Crystal, Space group, Case, Functional, Remark, Result
a-Al2O3 slab with 7.2 surface OH per nm², -, "reaction O-H* + MoCp2H2 → O-MoH2(C5H5)* + CpH (MoCp2H2 = bis(cyclopentadienyl)dihydridomolybdenum) at a full inhibitor layer of bis(dimethylamino)dimethylsilane (bound by SiMe2(NMe2)2 + H* → SiC4H12N* + C2H7N; 1.8 per nm²), less one molecule per cell,, 1.11 nm² cell", rev-vdW-DF2//r²SCAN+rVV10, not checked against measurements; one patch of a glass that a learned potential made; the slab has a lower form, "transition-state energy referenced to the reactants at infinite separation 0.90 eV; reaction barrier from the adsorbed state 1.93 eV; ΔETS, inhibited minus uninhibited surface, each at its best site 0.26 eV; ΔEr for forming the adsorbed products from the non-interacting reactants 0.37 eV; energy of the separated products relative to the separated reactants 0.79 eV"
outward hopping of O atoms at the CoSi(100) surface with Co/Si termination, -, "1.3 O atoms/nm², from its most stable site 2.15 to 4.3 Å deep to that up to 2.15 Å deep", BEEF-vdW on rescaled rev-vdW-DF2 geometries, not checked against measurements; a lower route may have been missed, overall energy barrier without zero-point correction 0.78 eV
α-cristobalite SiO2(101) slab terminated with chlorine at 4.9 atoms/nm², -, "(dimethylamino)trimethylsilane adsorbed, 1.63 nm² cell, gas at 10 Pa", transition-state theory on HSE06-D3(BJ)//r²SCAN+rVV10, not checked against measurements, "log10(equilibrium coverage) of the molecularly adsorbed species at 250 °C, as a fraction of sites and with reactions neglected -8.6"
Re adatom (single atom) on defect-free freestanding graphene, -, at the transition state for passing through, r²SCAN+rVV10, -, vertical distance from the sheet midplane 0.42 Å; Bader charge on the Re atom 1.34 e; atomic moment of rhenium by Hirshfeld analysis 0.29 Bohr magnetons; net magnetic moment (spin) 1 Bohr magnetons; nearest-neighbor Re–C distance 1.93 Å; energy required to deform the sheet 13.41 eV
Si, -, "Pt_Si–O_i complex, charge +1, Cs symmetry, atom: the defect's O, with 2 Si as neighbours", DFT-r2SCAN, -, Si–O–Si bond angle 171 deg
Ti(C2H5)F3* → TiF3* + C2H5* on Al-terminated Al3Ti(110), -, -, rev-vdW-DF2, -, length of the breaking Ti-C bond in the transition state 3.76 Å; TS imaginary mode frequency with a frozen slab (absolute value) 133 1/cm; Bader charge on the adsorbate in the transition state (net) -2.21 e; ZPE correction to the forward barrier -0.06 eV
monoclinic Ga2O3, -, "Sn_Ga–V_O complex, charge +1, on the O site with 3 Ga at 1.84 to 1.94 Å and the Ga site with 4 O at 1.84 to 1.87 Å", DFT-r2SCAN, -, "Bader charge of one Ga atom 3.3 Å from the defect center 1.90 e; O Bader charge (mean of 2 atoms, 3.3 Å from defect centre) -1.30 e; O Bader charge (mean of 2 atoms, 4.5 Å from defect centre) -1.31 e"
previously adsorbate-free (10-10) face of AlN loaded with 3.2 HF per square nanometer, -, "removal of one surface atom as NH3(g), 0.93 nm² cell", HSE06//r²SCAN+rVV10, not checked against measurements; an upper bound, "energy required for removal at the least strongly held site found, any ligands being taken from the surface 6.05 eV"
amorphous In-Zn-O with In:Zn = 2:1, -, "O atom (bonded to 1 In and 3 Zn; 2.73 Å from the defect) at an O vacancy holding two H (charge 0; as two H on metals; the missing O was bonded to 2 In and 2 Zn; nearest metals In at 2.1 Å, Zn at 2.2 Å, Zn at 2.3 Å, In at 2.3 Å and Zn at 3.3 Å)", DFT-r2SCAN, not checked against measurements; a learned potential made the glass; with the core hole its sign may differ, "initial-state O 1s core-level binding energy shift relative to the O average in the defect-free film 0.04 eV; O 1s binding energy shift in the initial-state approximation, relative to the same atom without the defect 0.28 eV"
3C-SiC, F-43m, "F on C's site, charge +3, no free-carrier scattering", r²SCAN + T-matrix and Boltzmann transport, "this method missed its lab check on dopants that give free carriers; the defect's scattering is probably a little low; rough, as a distortion around the defect is nearly unstable", defect density threshold for 10% suppression of κph at room temperature 3.4e+18 cm⁻³; defect density threshold for 50% suppression of κph at room temperature 6.8e+19 cm⁻³
CH3CH(ads) → CH2CH(ads) + H(ads) on TiN(100) with mixed N/Ti termination, -, -, RPBE//rev-vdW-DF2, not checked against measurements, "surface reaction energy ΔE, each adsorbate in its own cell 0.20 eV"
InGaZnO4 with an amorphous structure, -, "Zn atom (bonded to 4 O; to 5 O without the defect; 2.10 Å from the defect) at an O vacancy (charge 0; the missing O was bonded to 1 In and 3 Zn; nearest metals In at 1.5 Å, Zn at 2.0 Å, Zn at 2.1 Å, Zn at 2.2 Å and Ga at 3.9 Å)", LAK on r²SCAN geometries, such values missed their lab check; a learned potential made the glass, ⁶⁷Zn quadrupole coupling constant (C_Q) -16.0 MHz
gas-phase ion-pair formation e⁻ + Si(NH2)(OMe) → Si(NH2)⁺ + OCH3⁻ + e⁻, -, -, r²SCAN-D4//ωB97X-D3(BJ), not checked against measurements, thermochemical threshold at 0 K 9.97 eV
gas-phase dissociation Hnacnac → nacnac + H, -, "parent molecule: N,N'-dimethyl-2,4-pentanediimine (enamine), nacnac: the neutral radical of the N,N'-dimethyl-2,4-pentanediiminato ligand", r²SCAN-D4//ωB97X-D3(BJ), not checked against measurements, BDE at 0 K 3.73 eV
a Si dangling bond (backed by two Si and one O) near the interface of HfO2/SiO2 on Si(001) (model 2), -, "0.5 Å into the Si from interface 1, the upper (001) face of Si against SiO2, total charge +1, reaction: Si-H + H in a bond of the channel → bare Si + H2", HISS, one path at one site in one model; the same calculation in HSE06 missed its lab check, "energy of the initial state with respect to a lone neutral dangling bond, a free H2 molecule and a hole at the Si VBM -0.96 eV; energy of the transition state with respect to a lone neutral dangling bond, a free H2 molecule and a hole at the Si VBM 0.38 eV; relative energy of the final state (zero = isolated neutral dangling bond + H2 gas + hole at EV of Si) -0.44 eV"
"Mg and Hf co-doped wurtzite GaN (16.7% and 16.7% of cation sites, respectively)", -, "stress-free, one quasi-random Ga32Mg8Hf8N48 cell, single domain", DFT-r2SCAN, not checked against measurements, C11 286 GPa; C12 128 GPa; C13 109 GPa; C33 253 GPa; C44 80 GPa
"second transition state in the aqueous cleavage of the Si-H bond of Si-H at a corner of a ten-atom cage cut from silicon and capped with H, as on a (111) face (a cluster model of silicon) by water", -, "3 further explicit waters, in pure water, associative path; at this point: Si-H breaks and 2 H transfers", B3LYP-D4/C-PCM, -, length of the Si–H bond to the leaving group 1.734 Å; imaginary frequency magnitude 689 1/cm
thermal ALD of rhodium films on the Rh(111) substrate by sequential exposures to [Rh(acac)3] and CH3CH2OH, -, "doses: 10 Pa for 2 s then 100 Pa for 10 s, with 5 s purges, acac: acetylacetonate", a mean-field microkinetic model on optB88-vdW//rev-vdW-DF2 (worse than guessing on published processes), "this model missed its lab check; the model has no sink for the precursor's carbon, so any that stays limits growth; no growth of Rh, with solid C favoured; that may be false, as this functional puts deposition too far uphill; not yet steady", net Rh loading per cycle at T = 100 °C 0.00 atoms/nm²
"bare Cu(111) surface against an AlN(0001) surface with mixed NH2/NH3 termination, three NH2 for every NH3 on the top Al atoms", -, "initial uptake of tetrakis(ethylmethylamido)hafnium with no inhibitor, precursor at 10 Pa", transition-state theory on r²SCAN+rVV10 (no better than guessing on published processes), "this method missed its lab check on sticking probabilities; first steps on ideal surfaces, not a film's selectivity; this approach missed its lab check on selectivity; uptake on Cu(111) may be too high", log10[uptake rate on Cu(111) / uptake rate on AlN] at 150 °C 8.9; log10[uptake rate on Cu(111) / uptake rate on AlN] at 250 °C 8.9; log10[uptake rate on Cu(111) / uptake rate on AlN] at 350 °C 8.8
Ir(111)-(2×2) with 0.25 ML of O in fcc sites, -, "surface Ir atom (bonded to 9 Ir, and to S of the adsorbate; 1.2 Å below the adsorbate-free surface's top heavy atom) beside intact adsorbed COS, coverage 0.98 per nm²", r²SCAN+rVV10, "at best metastable, as a reacted form is lower", smallest bonded Ir–Ir distance 2.71 Å; longest Ir–Ir bond 2.77 Å; distance from surface Ir to the bonded S atom of the adsorbate 2.29 Å
amorphous Ga-Zn-O with Ga:Zn = 1:2, -, "O atom (bonded to 2 Ga and 2 Zn; 3.89 Å from the defect) at interstitial H (charge +1; as a hydroxyl; nearest metals Ga at 2.4 Å, Zn at 2.4 Å, Zn at 2.4 Å, Zn at 2.7 Å and Zn at 2.9 Å)", HSE06 on r²SCAN geometries, such values missed their lab check; a learned potential made the glass; includes a lasting rearrangement of the glass, NQCC C_Q for ¹⁷O -0.57 MHz
amorphous indium gallium zinc oxide with an atomic ratio of In:Ga:Zn = 3:1:2, -, "O atom (bonded to 4 In at 2.10 to 2.40 Å), defect-free, quenched sample 7", HSE06 on r²SCAN geometries, such values missed their lab check; a learned potential made the glass, NQCC C_Q for ¹⁷O -1.77 MHz
wurtzite AlN with Ca on 4.17% of the cation sites and Si on 4.17% of the cation sites, -, "stress-free, one quasi-random Al44Ca2Si2N48 cell, lowest unconstrained path found for polarization reversal in 48 formula units", HSE06 on r²SCAN+rVV10 geometries, -, computed band-gap energy (at the transition state) 4.69 eV
"model native oxide of W: a-WO3, 4.1 OH nm⁻²", -, "reaction [C5H13O2Si]* + Ru(tmm)(CO)3 → [C5H13O2Si]Ru(tmm)(CO)2* + CO (Ru(tmm)(CO)3 = tricarbonyl(trimethylenemethane)ruthenium) at a full inhibitor layer of trimethoxy(propyl)silane (bound by Si(nPr)(OMe)3 + H* → SiC5H13O2* + CH4O; 2.0 per nm²), 1.46 nm² cell, gas at 10 Pa", transition-state theory on rev-vdW-DF2//r²SCAN+rVV10, not checked against measurements; an unconfirmed saddle; one patch of a glass that a learned potential made; with estimated vibrations, "log k (base 10, k in s⁻¹) for the surface reaction from the adsorbed state at 250 °C -6.8"
CO adsorbed on Ni-terminated δ-Ni2Si(100) (axes b < a < c), -, -, RPBE//rev-vdW-DF2, the same calculation in rev-vdW-DF2 missed its lab check on binding energies, "adsorption Gibbs free energy ΔG_ads(T, p) at T = 200 °C and p = 10 Pa, harmonic approximation -0.37 eV; adsorption Gibbs free energy ΔG_ads(T, p) at T = 300 °C and p = 10 Pa, harmonic approximation -0.15 eV; adsorption Gibbs free energy ΔG_ads(T, p) at T = 400 °C and p = 10 Pa, harmonic approximation 0.08 eV"
solid Ga(C6H15Sb)(tBu)3 (C6H15Sb has SMILES C[CH2][Sb]([CH2]C)[CH2]C), -, "molecular crystal, space group P21/c, 4 formula units per primitive cell", rev-vdW-DF2, -, calculated density 1.400 g/cm^3; unique-axis length 9.491 Å
wz-AlN:B (25 at.% of cations) with B in unbroken [0001] columns, -, "stress-free, Al36B12N48 cell, single domain", r²SCAN+rVV10, not checked against measurements, "piezoelectric stress constant e33 1.20 C/m²; piezoelectric stress constant e31 -0.46 C/m²; piezoelectric stress constant e15 -0.13 C/m²; e31,f -0.87 C/m²"
gaseous Al2Cl6⁺, -, "doublet, cation of: aluminium trichloride dimer", ωB97X-D3(BJ), -, minimum stockholder (Hirshfeld) spin population at an individual Cl atom 0.00; highest Hirshfeld-partitioned spin population at a single Cl center 0.49
gaseous MoOBr4, -, 10 Pa in 100 Pa of N2, unimolecular rate theory on ωB97M(2)//PBE0-D3(BJ), the same calculation in ωB97M-V missed its lab check on main-group rates, "upper bound on the total one-step unimolecular decomposition rate constant, as log10(k/s⁻¹), at 100 °C -3.1; upper bound on the total one-step unimolecular decomposition rate constant, as log10(k/s⁻¹), at 200 °C 0.2; upper bound on the total one-step unimolecular decomposition rate constant, as log10(k/s⁻¹), at 300 °C 2.1; upper bound on the total one-step unimolecular decomposition rate constant, as log10(k/s⁻¹), at 400 °C 3.4; T at which k_uni,max = 0.01 s⁻¹ (upper bound, all one-step unimolecular decomposition channels) 130 °C"
Pt-segregated Cu(111)/Ru(0001) coincidence interface, -, "one solute atom per 0.72 nm², matched at 13:12 surface cells, rotated by 16.1°, Ru strained by -2.7% and -2.7%", DFT-r2SCAN, "this method missed its lab check; an idealized interface, with no sites tried inside the Ru; the conductor would break within itself first", "effect of solute on work of separation, per solute atom, Rice-Wang (positive = cohesion-enhancing, negative = embrittling), Ru-side fracture surface carrying the solute 1.09 eV; change in work of separation per unit area (solute on the Ru fracture surface) 0.24 J/m2"
clean silicon (001) 2×1 surface under an equibiaxial in-plane strain of +1.5%, -, "reaction P (second layer) + Si (top layer) → P (top layer) + Si (second layer) (direct exchange between the top two layers; the two bonded atoms swap places directly, with no adatom or vacancy to help), 2.44 nm² cell", rev-vdW-DF2//r²SCAN+rVV10, not checked against measurements; a bare dimer is flat rather than buckled in some state; on this stretched face a flat dimer may be lower, energy of the products relative to the reactants -0.57 eV
Cu(dmap)2 + H → Cu(CH3N(CH2)CH2CH(CH3)O)(dmap) + H2 abstraction channel in the gas phase, -, dmap: 1-dimethylamino-2-propoxide, ωB97X-D3(BJ), -, "Hirshfeld stockholder charge on the first product's copper atom 0.50 e; H–H bond distance (new bond, second product) 0.76 Å; Mayer bond order (MBO) of the H–H bond formed in the second product 1.00"